Computed values

Compound & Case & Method & Remark & Result \\
\hline
reaction Rh(cod)(Cp)* → Rh(cyclo[CH2CH2CHCHCH2CHCHCH])(Cp)* + H* on Rh(211) precovered with 7.9 NH per nm² & 1.78 nm² cell, cod: 1,5-cyclooctadiene & harmonic transition-state theory on optB88-vdW//rev-vdW-DF2 & the same calculation in rev-vdW-DF2 missed its lab check on clean surfaces' barriers; any barrier to entering the layer is left out; may be too fast, as any rise to the separated fragments isn't counted & log10 of the probability of reaction per impinging gas molecule at 300 °C, provided the layer does not block it -5.4 \\
N$_{2}$H$_{4}$* → 2 NH$_{2}$* on O-precovered Ru(10$\bar{1}$5) (8.9 O/nm²) & 1.35 nm² of surface per periodic cell & harmonic transition-state theory on RPBE//rev-vdW-DF2 & the layer rearranges into a higher form than its reference, and a lower one may exist; the search may have missed a lower arrangement of the layer; any barrier to entering the layer is left out & log10 of the probability of reaction per impinging gas molecule at 300 °C, provided the layer does not block it -0.1 \\
MoF$_{6}$* → MoF$_{5}$* + F* on Mo(321) precovered with 10.8 O/nm² & 1.11 nm² of surface per periodic cell & harmonic transition-state theory on RPBE//rev-vdW-DF2 & the layer rearranges into a higher form than its reference, and a lower one may exist; may be too fast, as any rise to the separated fragments isn't counted; further bonds break past the saddle & log10 of the probability of reaction per impinging gas molecule at 300 °C, provided the layer does not block it -4.7 \\
the reaction AlH3(N(CH3)3)* → AlH3* + N(CH3)3* on Ir(111) precovered with 6.8 Cl per nm² & 1.03 nm² cell & harmonic transition-state theory on rev-vdW-DF2 & this method missed its lab check on clean surfaces' barriers; only an estimate, as no saddle converged; may be too fast, as any rise to the separated fragments isn't counted & log10 of the probability of reaction per impinging gas molecule at 300 °C, provided the layer does not block it 0.0 \\
the reaction Ni(Me-amd)2* → Ni(CH3NC(CH3)NCH2)(Me-amd)* + H* on Al/Ni-terminated NiAl(110) precovered with 12.2 Al per nm² & 1.64 nm² cell, Me-amd: N,N'-dimethylacetamidinate & harmonic transition-state theory on RPBE//rev-vdW-DF2 & the surface itself rearranges; may be too fast, as any rise to the separated fragments isn't counted & log10 of the reaction probability per gas-surface collision at 300 °C 0.0 \\